Calculations on an isolated system of one neutral selenium atom and one neutral yttrium atom (putative electronic ground state) with scalar-relativistic r2SCAN yield an energy of the second-lowest electron configuration found relative to the lowest at r = 0.35 Å of 0.94 eV, an energy of the second-lowest electron configuration found relative to the lowest at r = 0.4 Å of 0.97 eV, an energy of the second-lowest electron configuration found relative to the lowest at r = 0.45 Å of 0.42 eV, an energy of the second-lowest electron configuration found relative to the lowest at r = 0.9 Å of 0.61 eV, an energy of the second-lowest electron configuration found relative to the lowest at r = 1 Å of 0.24 eV and an energy of the second-lowest electron configuration found relative to the lowest at r = 1.3 Å of 0.29 eV. With scalar-relativistic r2SCAN, we obtain for an isolated pair of neutral Cs and La atoms (lowest electronic state found) an energy of the second-lowest electron configuration found relative to the lowest at r = 1.6 Å of 0.17 eV, an energy of the second-lowest electron configuration found relative to the lowest at r = 1.8 Å of 0.03 eV, an energy of the second-lowest electron configuration found relative to the lowest at r = 2 Å of 0.03 eV, an energy of the second-lowest electron configuration found relative to the lowest at r = 2.2 Å of 0.12 eV, an energy of the second-lowest electron configuration found relative to the lowest at r = 2.4 Å of 0.06 eV and an energy of the second-lowest electron configuration found relative to the lowest at r = 2.6 Å of 0.01 eV. With scalar-relativistic r2SCAN, we obtain for an isolated pair of neutral Se and Br atoms (lowest electronic state found) an energy of the second-lowest electron configuration found relative to the lowest at r = 0.3 Å of 0.80 eV, an energy of the second-lowest electron configuration found relative to the lowest at r = 0.4 Å of 0.32 eV, an energy of the second-lowest electron configuration found relative to the lowest at r = 0.5 Å of 0.50 eV, an energy of the second-lowest electron configuration found relative to the lowest at r = 0.6 Å of 0.63 eV, an energy of the second-lowest electron configuration found relative to the lowest at r = 0.7 Å of 0.16 eV and an energy of the second-lowest electron configuration found relative to the lowest at r = 0.8 Å of 0.95 eV. Calculations on an isolated system of one neutral beryllium atom and one neutral potassium atom (putative electronic ground state) with scalar-relativistic r2SCAN yield an energy of the second-lowest electron configuration found relative to the lowest at r = 1.4 Å of 0.32 eV, an energy of the second-lowest electron configuration found relative to the lowest at r = 1.5 Å of 0.27 eV, an energy of the second-lowest electron configuration found relative to the lowest at r = 1.6 Å of 0.15 eV, an energy of the second-lowest electron configuration found relative to the lowest at r = 1.8 Å of 0.23 eV, an energy of the second-lowest electron configuration found relative to the lowest at r = 2 Å of 0.65 eV and an energy of the second-lowest electron configuration found relative to the lowest at r = 2.2 Å of 0.43 eV. With scalar-relativistic r2SCAN, we obtain for an isolated system of one neutral germanium atom and one neutral tantalum atom (putative electronic ground state) an energy of the second-lowest electron configuration found relative to the lowest at r = 1.6 Å of 0.79 eV, an energy of the second-lowest electron configuration found relative to the lowest at r = 1.8 Å of 0.45 eV, an energy of the second-lowest electron configuration found relative to the lowest at r = 2 Å of 0.01 eV and an energy of the second-lowest electron configuration found relative to the lowest at r = 2.2 Å of 0.05 eV. Calculations on an isolated system of one neutral bromine atom and one neutral rhenium atom (putative electronic ground state) with scalar-relativistic r2SCAN yield an energy of the second-lowest electron configuration found relative to the lowest at r = 1 Å of 0.33 eV, an energy of the second-lowest electron configuration found relative to the lowest at r = 1.1 Å of 0.18 eV, an energy of the second-lowest electron configuration found relative to the lowest at r = 1.3 Å of 0.82 eV, an energy of the second-lowest electron configuration found relative to the lowest at r = 1.4 Å of 0.22 eV, an energy of the second-lowest electron configuration found relative to the lowest at r = 1.5 Å of 0.03 eV and an energy of the second-lowest electron configuration found relative to the lowest at r = 1.6 Å of 0.13 eV. With scalar-relativistic r2SCAN, we obtain for an isolated system of one neutral ruthenium atom and one neutral iridium atom (putative electronic ground state) an energy of the second-lowest electron configuration found relative to the lowest at r = 0.9 Å of 0.07 eV, an energy of the second-lowest electron configuration found relative to the lowest at r = 1 Å of 0.13 eV, an energy of the second-lowest electron configuration found relative to the lowest at r = 1.1 Å of 0.12 eV, an energy of the second-lowest electron configuration found relative to the lowest at r = 1.2 Å of 0.53 eV, an energy of the second-lowest electron configuration found relative to the lowest at r = 1.3 Å of 0.85 eV and an energy of the second-lowest electron configuration found relative to the lowest at r = 1.6 Å of 0.64 eV. Calculations on an isolated system of one neutral beryllium atom and one neutral barium atom (putative electronic ground state) with scalar-relativistic r2SCAN yield an energy of the second-lowest electron configuration found relative to the lowest at r = 1.2 Å of 0.05 eV, an energy of the second-lowest electron configuration found relative to the lowest at r = 1.3 Å of 0.02 eV, an energy of the second-lowest electron configuration found relative to the lowest at r = 1.4 Å of 0.01 eV, an energy of the second-lowest electron configuration found relative to the lowest at r = 1.5 Å of 0.05 eV, an energy of the second-lowest electron configuration found relative to the lowest at r = 1.6 Å of 0.13 eV and an energy of the second-lowest electron configuration found relative to the lowest at r = 1.8 Å of 0.40 eV. With scalar-relativistic r2SCAN, we obtain for an isolated system of one neutral cadmium atom and one neutral cesium atom (putative electronic ground state) an energy of the second-lowest electron configuration found relative to the lowest at r = 0.35 Å of 0.60 eV, an energy of the second-lowest electron configuration found relative to the lowest at r = 0.5 Å of 0.13 eV, an energy of the second-lowest electron configuration found relative to the lowest at r = 0.6 Å of 0.27 eV, an energy of the second-lowest electron configuration found relative to the lowest at r = 0.7 Å of 0.14 eV, an energy of the second-lowest electron configuration found relative to the lowest at r = 0.8 Å of 0.06 eV and an energy of the second-lowest electron configuration found relative to the lowest at r = 0.9 Å of 0.31 eV. With scalar-relativistic r2SCAN, we obtain for an isolated system of one neutral carbon atom and one neutral rhodium atom (putative electronic ground state) an energy of the second-lowest electron configuration found relative to the lowest at r = 0.15 Å of 0.43 eV, an energy of the second-lowest electron configuration found relative to the lowest at r = 0.2 Å of 0.47 eV, an energy of the second-lowest electron configuration found relative to the lowest at r = 0.25 Å of 0.19 eV, an energy of the second-lowest electron configuration found relative to the lowest at r = 0.3 Å of 0.03 eV, an energy of the second-lowest electron configuration found relative to the lowest at r = 0.35 Å of 0.39 eV and an energy of the second-lowest electron configuration found relative to the lowest at r = 0.4 Å of 0.78 eV. With scalar-relativistic r2SCAN, we obtain for an isolated system of one neutral manganese atom and one neutral palladium atom (putative electronic ground state) an energy of the second-lowest electron configuration found relative to the lowest at r = 1 Å of 0.01 eV, an energy of the second-lowest electron configuration found relative to the lowest at r = 1.1 Å of 0.01 eV, an energy of the second-lowest electron configuration found relative to the lowest at r = 1.2 Å of 0.33 eV, an energy of the second-lowest electron configuration found relative to the lowest at r = 1.3 Å of 0.24 eV, an energy of the second-lowest electron configuration found relative to the lowest at r = 1.4 Å of 0.25 eV and an energy of the second-lowest electron configuration found relative to the lowest at r = 1.5 Å of 0.59 eV. Calculations on an isolated pair of neutral Ne and La atoms (lowest electronic state found) with scalar-relativistic r2SCAN yield an energy of the second-lowest electron configuration found relative to the lowest at r = 0.2 Å of 0.18 eV, an energy of the second-lowest electron configuration found relative to the lowest at r = 0.25 Å of 0.36 eV, an energy of the second-lowest electron configuration found relative to the lowest at r = 0.3 Å of 0.32 eV, an energy of the second-lowest electron configuration found relative to the lowest at r = 0.35 Å of 0.14 eV, an energy of the second-lowest electron configuration found relative to the lowest at r = 0.4 Å of 0.04 eV and an energy of the second-lowest electron configuration found relative to the lowest at r = 0.45 Å of 0.21 eV. Calculations on an isolated system of one neutral neon atom and one neutral tungsten atom (putative electronic ground state) with scalar-relativistic r2SCAN yield an energy of the second-lowest electron configuration found relative to the lowest at r = 0.3 Å of 0.24 eV, an energy of the second-lowest electron configuration found relative to the lowest at r = 0.35 Å of 0.34 eV, an energy of the second-lowest electron configuration found relative to the lowest at r = 0.4 Å of 0.36 eV, an energy of the second-lowest electron configuration found relative to the lowest at r = 0.45 Å of 0.45 eV, an energy of the second-lowest electron configuration found relative to the lowest at r = 0.5 Å of 0.66 eV and an energy of the second-lowest electron configuration found relative to the lowest at r = 0.6 Å of 0.68 eV. Calculations on an isolated system of one neutral argon atom and one neutral rhodium atom (putative electronic ground state) with scalar-relativistic r2SCAN yield an energy of the second-lowest electron configuration found relative to the lowest at r = 0.25 Å of 0.05 eV, an energy of the second-lowest electron configuration found relative to the lowest at r = 0.3 Å of 0.03 eV, an energy of the second-lowest electron configuration found relative to the lowest at r = 0.35 Å of 0.32 eV, an energy of the second-lowest electron configuration found relative to the lowest at r = 1 Å of 0.80 eV, an energy of the second-lowest electron configuration found relative to the lowest at r = 1.2 Å of 0.43 eV and an energy of the second-lowest electron configuration found relative to the lowest at r = 1.3 Å of 0.58 eV. With scalar-relativistic r2SCAN, we obtain for an isolated system of one neutral magnesium atom and one neutral barium atom (putative electronic ground state) an energy of the second-lowest electron configuration found relative to the lowest at r = 1.1 Å of 0.01 eV, an energy of the second-lowest electron configuration found relative to the lowest at r = 1.2 Å of 0.08 eV, an energy of the second-lowest electron configuration found relative to the lowest at r = 1.3 Å of 0.17 eV, an energy of the second-lowest electron configuration found relative to the lowest at r = 1.4 Å of 0.60 eV, an energy of the second-lowest electron configuration found relative to the lowest at r = 2 Å of 0.99 eV and an energy of the second-lowest electron configuration found relative to the lowest at r = 2.2 Å of 0.81 eV. With scalar-relativistic r2SCAN, we obtain for an isolated system of two neutral molybdenum atoms (putative electronic ground state) an energy of the second-lowest electron configuration found relative to the lowest at r = 0.3 Å of 0.20 eV, an energy of the second-lowest electron configuration found relative to the lowest at r = 0.35 Å of 0.91 eV, an energy of the second-lowest electron configuration found relative to the lowest at r = 0.4 Å of 0.33 eV, an energy of the second-lowest electron configuration found relative to the lowest at r = 0.45 Å of 0.47 eV, an energy of the second-lowest electron configuration found relative to the lowest at r = 0.5 Å of 0.11 eV and an energy of the second-lowest electron configuration found relative to the lowest at r = 0.6 Å of 0.22 eV.